SiOCH, modeled as methylated amorphous SiO2 with 2.8 Si-CH3 and 1.4 OH per nm², reaction CoCp(CO)2 → Co(C5H5)(CO)* + CO (CoCp(CO)2 = dicarbonyl(cyclopentadienyl)cobalt) at a full inhibitor layer of bis(dimethylamino)dimethylsilane (bound by SiMe2(NMe2)2 + H* → SiC4H12N* + C2H7N; 0.7 per nm²), supercell area of 1.45 nm² by r2SCAN+rVV10 (remark: one patch of a glass that a learned potential made; the slab may have a lower form) → reacting Co-O distance at the transition state 2.20 Å, reacting Co-C distance at the transition state 2.53 Å